DFT results

* indium antimonide (InSb): derived from the RPA on formation and cohesion (on r²SCAN's orbitals) formation energy of a compound per In atom by the RPA -0.33 eV